First-principles data

PBEsol predicts that orthorhombic Cd2S3SeZn2 (Pmm2, orthorhombic) has an electron effective mass m* of 0.12 mₑ.
HSE06+D3 predicts that monoclinic Au2CaGeS2Se2 (C2, monoclinic) (ε_biax = +2.4% in the (100) plane, all other strains zero) has an electron effective mass m* of 0.32 mₑ.
r²SCAN predicts that K2GeBr6 (I4/m) has an electron effective mass m* of 0.49 mₑ.
GLLB-SC gives tetragonal BaMoO4 (I4_1/a, tetragonal) (under 16 GPa pressure) (remark: doubtful) an electron effective mass m* of 2.52 mₑ.
r2SCAN+D3(BJ) gives monoclinic C31H19N3 (Cc, monoclinic) (ε_biax = -1.5% in the (001) plane, all other strains zero) (remark: doubtful: the cell isn't fully relaxed) an electron effective mass m* of 5.90 mₑ.
HSE06 predicts that tetragonal AlCuMg2S4 (I-42m, tetragonal) has an electron effective mass m* of 0.25 mₑ.
GFN1-xTB (tight binding) gives h-BN (P63/mmc) (-3% biaxial strain in the (0001) plane) an electron effective mass m* of 0.70 mₑ.
SOGGA gives triclinic C16H12N8Se2 (P-1, triclinic) (under 4.5 GPa pressure) (remark: doubtful) an electron effective mass m* of 3.59 mₑ.
r²SCAN gives orthorhombic La2O3 (Pnma, orthorhombic) (ε_biax = +1% in the (100) plane, all other strains zero) an electron effective mass m* of 0.86 mₑ.
LDA gives wurtzite CdTe (P63mc) (+1.6% biaxial strain in the (10-10) plane) an electron effective mass m* of 0.05 mₑ. In experiments on unstrained CdTe (F-43m), the electron mass is 0.11 m_e (298 K).
mBJ gives monoclinic Pb5SrTe6 (C2/m, monoclinic) an electron effective mass m* of 0.20 mₑ.
MGGAC gives monoclinic C7H7NO2S4 (P2_1/c, monoclinic) (under 3 GPa pressure) (remark: doubtful) an electron effective mass m* of 2.95 mₑ.